Computed values

Within ωB97M-V/C-PCM//B3LYP-D4, the Hf–N hydrolysis step in wet etching of surface-oxidized hafnium nitride by pure water (Hf(OH)3-NHHf(OH)3 cluster) (hydrolyzed in pure water, 3 more waters included explicitly) (remark: this method missed its lab check; includes the metal's uptake of water; the metal may hold too few waters; forms with a further bridge, which can be much lower, were left out) is found to have a Gibbs energy of the reactant complex relative to the separated reactants (25 °C) of -171.4 kJ/mol, a Gibbs energy of the transition state relative to the separated reactants (Hf-N breaks, 25 °C) of -125.4 kJ/mol and a Gibbs energy of the product complex relative to the separated reactants (25 °C) of -227.6 kJ/mol.
an isolated neutral Au–Au atom pair (lowest electronic state found, unrestricted calculation) was studied in scalar-relativistic r2SCAN, where its expectation value of S² (1.6 Å apart) equals 0.00, its expectation value of S² (1.8 Å apart) equals 0.00, its expectation value of S² (2 Å apart) equals 0.00, its expectation value of S² (2.2 Å apart) equals 0.00 and its expectation value of S² (2.4 Å apart) equals 0.00.
the fragmentation of an isolated ReO3(NH2) molecule into ReO3⁻ and NH2 upon electron attachment was studied in PBE0-D3(BJ)//ωB97X-D3(BJ) (remark: not checked against measurements), where its thermochemical threshold energy at 0 K equals 0.63 eV.
Within r2SCAN+rVV10, a Cl atom (in Cl3HMo; bonded to Mo; accepting 2 H bonds from O; one of 3 alike) of the adsorbed product of the step O-MoCl4* + AlHMe2 → O-MoHCl3* + AlMe2Cl (earlier: MoCl5 binds at O-H and loses Cl as HCl) on OH-terminated α-cristobalite SiO2(101) bearing 4.9 single Si–OH groups per square nanometer (surface coverage 0.61 nm⁻²) (remark: the product may have lower forms) is found to have a bond length Cl-Mo of 2.34 Å, a shortest hydrogen-bond length from H to its acceptor (accepted from O) of 2.38 Å and a height above the adsorbate-free surface's top heavy atom of 2.1 Å.
Within RPBE//r2SCAN+rVV10, the reaction InCl3* + CH3CN(g) → InCl3(CH3CN)* at a top In atom (originally bonded to 5 O) on In2O3 (bixbyite), (111) surface, no adsorbates (1.78 nm² surface cell) (remark: not checked against measurements; a state may be metastable; the last uptake includes an O atom's return to its site) is found to have a reaction energy of the ligand's uptake of -0.65 eV.
Within HSE06 on r2SCAN geometries, an O atom (neighbours Zn at 1.95 Å (which has 4 O), Zn at 2.06 Å (4 O), In at 2.19 Å (5 O), In at 2.23 Å (6 O); 2.4 Å from the defect) at interstitial H (charge 0; as H on metal; nearest metals Zn at 1.8 Å, In at 2.3 Å, In at 2.8 Å, Zn at 3.0 Å and Ga at 3.1 Å) in amorphous 3:1:2 indium-gallium-zinc oxide (remark: a learned potential made the glass; the structure isn't a minimum in HSE06; this form is never the stable one in HSE06) is found to have an isotropic ¹⁷O hyperfine coupling of -42.9 MHz, a principal ¹⁷O hyperfine value (smallest in size) of -29.1 MHz, a principal ¹⁷O hyperfine value (middle in size) of -29.7 MHz and a principal ¹⁷O hyperfine value (largest in size) of -69.9 MHz.
Within transition-state theory on ωB97M-V//r2SCAN+rVV10, the reaction B(CH3)3(g) → B(CH3)2* + CH3* (dissociative adsorption) at two neighbouring rebonded atoms at a step's foot (bare Si and bare Si) on stepped Si(001)-(2×1) with rebonded SB steps, H-terminated except at the reaction site (4.73 nm² surface cell) (remark: r2SCAN+rVV10 missed its lab check on barriers) is found to have a log10 of the rate of crossing the barrier in s⁻¹ (from the gas at 1 Torr, per free site, 400 °C) of 4.3, a log10 of the rate of crossing the barrier in s⁻¹ (from the gas at 1 Torr, per free site, 600 °C) of 3.4, a log10 of the rate of crossing the barrier in s⁻¹ (from the gas at 1 Torr, per free site, 800 °C) of 2.8, a log10 of the rate of crossing the barrier in s⁻¹ (from the gas at 1 Torr, per free site, 1000 °C) of 2.5, a log10 of the rate constant of crossing the barrier in s⁻¹ (from the adsorbed state, 400 °C) of 11.8 and a log10 of the rate constant of crossing the barrier in s⁻¹ (from the adsorbed state, 600 °C) of 12.0.
Within PBEsol on r2SCAN geometries, slip by 1/2[1-10] on (111) in C (space group Fd-3m) (in the shuffle set, with 10×10²⁰ free holes per cm³) (remark: not checked against measurements) is found to have a unstable stacking fault energy (relaxed only along the normal) of 9487 mJ/m².
Within r2SCAN+rVV10, ZrCp(NMe2)3 adsorbed on β-Si3N4(0001) with 6.0 F and 6.0 NH per nm² (molecularly adsorbed at 0.67 per nm²) is found to have a shortest nonbonded distance from adsorbate Zr to surface F of 3.59 Å, a largest change in Zr-C bond length on adsorption of -0.049 Å and a largest change in Zr-N bond length on adsorption of 0.033 Å.
Within ωB97M-V//ωB97X-D3(BJ), the gas-phase dissociation RuCp(CO)2 → Ru(CO)2 + Cp (remark: not checked against measurements) is found to have a bond dissociation energy at 0 K of 4.16 eV.
Within HSE06-D3(BJ)//r2SCAN+rVV10, the reaction Cd* + F* + HCl(g) → CdCl* + HF(g) at a top Cd atom (originally bonded to 7 F) on CdF2(111) (1.50 nm² surface cell) (remark: not checked against measurements) is found to have a reaction energy of the ligand's uptake of -0.91 eV.
Within HSE06 (partly with r2SCAN force constants) + T-matrix and Boltzmann transport, substitutional Li on the Si site (LiSi) in 3C-SiC (space group F-43m) (1×10^20 uncharged defects per cm³, each with 3 unpaired electrons) (remark: the same calculation in r2SCAN missed its lab check; leaves out scattering by the defect's spin or reorientation; the change in the bonds probably reaches beyond the atoms calculated; from a small supercell, whose images affect the defect strongly) is found to have a mean phonon-defect scattering rate from the mass change alone (2 THz) of 0.036 ns⁻¹, a mean phonon-defect scattering rate from the mass change alone (3 THz) of 0.18 ns⁻¹, a mean phonon-defect scattering rate from the mass change alone (4 THz) of 0.58 ns⁻¹, a mean phonon-defect scattering rate from the mass change alone (6 THz) of 2.9 ns⁻¹, a mean phonon-defect scattering rate from the mass change alone (8 THz) of 11 ns⁻¹ and a mean phonon-defect scattering rate from the mass change alone (12 THz) of 72 ns⁻¹.
In adatom on free-standing monolayer 2H-MoSe2 was studied in HSE06 (remark: such sites, shapes and spins missed their lab check), where its height of the In atom above the sheet's outer atomic plane (charge 0) equals 2.30 Å, its Bader charge of the In atom (charge 0) equals 0.67 e, its distance from the In atom to its nearest neighbour, Se (charge -1) equals 2.93 Å, its height of the In atom above the sheet's outer atomic plane (charge -1) equals 2.24 Å and its Bader charge of the In atom (charge -1) equals 0.61 e.
Within r2SCAN+rVV10, the reaction O-[C3H9Si]* + MoOF4 → O-MoOF3* + [C3H9Si]F at a full inhibitor layer of (dimethylamino)trimethylsilane (bound by SiMe3(NMe2) + H* → SiC3H9* + C2H7N; 2.7 per nm²), less one molecule per cell, on amorphous Al2O3 surface bearing 7.2 OH groups per nm² (1.11 nm² supercell) (remark: not checked against measurements; an unconfirmed saddle; one patch of a glass that a learned potential made; the slab has a lower form) is found to have a transition-state energy (relative to the separated reactants) of -0.49 eV and an activation barrier (from the adsorbed state) of 0.99 eV.
Within r2SCAN+rVV10, a single Ru adatom on bare C54-TiSi2(001) (remark: the adatom is metastable, as it's lower once it enters or rearranges the surface; the thin slab distorts; the surface is metastable, as it has a lower form) is found to have a distance to the nearest Si atom (at its lowest site) of 2.24 Å, a height above the clean surface's outermost atom (at its lowest site) of 1.47 Å, a Bader charge (at its lowest site) of -1.39 e and a magnitude of its Hirshfeld spin moment (at its lowest site) of 0.00 μB.
Within transition-state theory on r2SCAN+rVV10, the reaction MoO2Cl2 → MoO2Cl* + Cl* at a full inhibitor layer of acetic acid (bound by AcOH + OH* → C2H3O2* + H2O; 5.7 per nm²) on wurtzite CoO(0001) with 5.7 bridging OH per nm² (a model of cobalt's native oxide) (1.40 nm² cell, gas at 10 Pa) (remark: not checked against measurements; from a constrained structure, not a true saddle; its electronic state is in doubt; with estimated vibrations) is found to have a log10 of the prefactor of the reaction from the adsorbed state in s⁻¹ (400 °C) of 11.9 and a log10 of the rate constant of the reaction from the adsorbed state in s⁻¹ (400 °C) of 5.6.
Within r2SCAN with a full core hole, an O atom (neighbours Zn at 1.93 Å (which has 4 O), Zn at 1.99 Å (4 O), In at 2.10 Å (6 O), In at 2.24 Å (6 O)) in amorphous indium-zinc oxide (1:1 In:Zn) (pristine, quenched model 4, 1 eV broadening, energies calibrated against the measured ZnO peak) (remark: such values missed their lab check; a learned potential made the glass) is found to have an onset of the O K-edge absorption (where the cross-section reaches 0.25 Mb) of 531.88 eV, a centroid of the O K-edge absorption (over 528 to 548 eV) of 538.70 eV, a peak energy of the O K-edge absorption (1st of 3 peaks) of 533.2 eV, a peak energy of the O K-edge absorption (2nd of 3 peaks) of 534.6 eV and a peak energy of the O K-edge absorption (3rd of 3 peaks) of 539.2 eV.
Within harmonic transition-state theory on rev-vdW-DF2, CH3C(N)NCO* dissociation into CH3CN* and NCO* on Cu(111) (remark: this method missed its lab check on barriers) is found to have a log10 of the forward rate constant in s⁻¹ (200 °C) of 7.5, a log10 of the forward rate constant in s⁻¹ (300 °C) of 8.6, a log10 of the forward rate constant in s⁻¹ (400 °C) of 9.3 and a log10 of the backward rate constant in s⁻¹ (300 °C, per site at unit coverages) of 5.7.
Within DD-PBE0, interstitial H in amorphous In-Zn-O with an In/Zn atomic ratio of 1/3 (remark: a learned potential made the glass; leaves out levels buried in the valence band; some of its traps are shallow in r2SCAN, and may ionise in a larger cell) is found to have a standard deviation over sites of the filled Kohn-Sham level of H (charge -1) of 0.23 eV.
EtCOOH adsorbed on hydroxylated anatase TiO2(001), with 4.7 terminal OH per nm² (molecularly adsorbed at 0.78 per nm²) was studied in r2SCAN+rVV10 (remark: the real surface's reconstruction is left out), where its shortest bond from adsorbate O to surface Ti equals 2.01 Å, its shortest hydrogen bond (O-H···O, from the adsorbate's H to the acceptor) equals 1.34 Å, its largest change in O-H bond length on adsorption equals 0.129 Å and its largest change in C-O bond length on adsorption equals -0.083 Å.
the reaction Co(iPr-amd)2* → Co(iPr-amd)* + iPr-amd* on Si-terminated CoSi2(111) (iPr-amd: N,N'-diisopropylacetamidinate) was studied in RPBE//rev-vdW-DF2 (remark: may be bound too weakly, as this method favours another spin; the barrier may be far too high, as the path may not begin at the reactant's lowest pose; DFT didn't follow the whole path), where its energy of the transition state relative to the gas-phase reactant equals 1.45 eV.
Within HSE06 on r2SCAN geometries, a Ga atom (bonded to 4 O; 3.36 Å from the defect) at interstitial H (charge +1; as a hydroxyl; nearest metals Zn at 2.4 Å, Zn at 2.5 Å, Zn at 2.7 Å, In at 3.1 Å and Ga at 3.4 Å) in amorphous InGaZnO4 of low density (5.53 g/cm³) (remark: such values missed their lab check; a learned potential made the glass; includes a lasting rearrangement of the glass) is found to have a quadrupole coupling C_Q of ⁷¹Ga of -20.2 MHz.
gaseous MoH(CO)2 (name: dicarbonylhydridomolybdenum) was studied in PBE0-D3(BJ)//ωB97X-D3(BJ) (remark: not checked against measurements; a ground state's spin is unsure), where its adiabatic ionization energy equals 7.51 eV, its adiabatic electron affinity equals 1.62 eV and its anion vertical detachment energy equals 2.63 eV.
Within ωB97M-V//ωB97X-D3(BJ), the gas-phase dissociation BMe2(O2CH)⁻ → BMe2 + O2CH⁻ (remark: not checked against measurements; the ion is at best metastable) is found to have a dissociation energy at 0 K of 2.09 eV.